Computed values

With r2SCAN meta-GGA, we obtain for AlTaO4 (aluminum tantalate) (P2_1/c) an electron effective mass along c of 0.40 m₀ and an electron effective mass along b of 0.87 m₀.
With r2SCAN meta-GGA, we obtain for LaCu2 (I4_1/amd) a DOS at the Fermi level of 0.61 per eV per atom.
With r2SCAN+rVV10, we obtain for Cu2HgSnTeSe3 (Cm) a mean Cu Bader volume of 15.8 Å^3, a mean Hg Bader volume of 26.9 Å^3, a mean Sn Bader volume of 23.2 Å^3, a mean Te Bader volume of 35.4 Å^3 and a mean Se Bader volume of 29.2 Å^3.
With r2SCAN+U+rVV10, we obtain for C8H13BaCoNO10 (P-1) an energy above hull (E_hull) of 107 meV per atom and a mass per unit volume of 2.53 g cm⁻³.
Calculations on Sr3Pd4P4 (Pmmm) with r2SCAN meta-GGA yield an unscreened free-electron (Drude) plasma energy of 3.10 eV, a minimum unscreened plasma energy over polarizations of 2.73 eV, an energy of the lowest plasmon mode of 14.29 eV, a solar absorptance αs (opaque) of 56 %, a visible light transmission (VLT) through a 10 nm film of 49 % and a hyperbolic window width of 0.00 eV.
With r2SCAN meta-GGA, we obtain for Y2MgIr2 (C2/c) a V/N of 21.2 Å³/atom.
Calculations on Y8Sn3Te4S (R-3m) with r2SCAN+rVV10 yield a perceptual lightness L* of 66, a CIELAB a* (+ red, − green) of -3, a CIELAB b* of 3 and a C* (CIELAB color) of 4.
With r2SCAN meta-GGA, we obtain for Mg2Zn2As3 (C2/m) an enthalpy of formation of -0.45 eV/atom.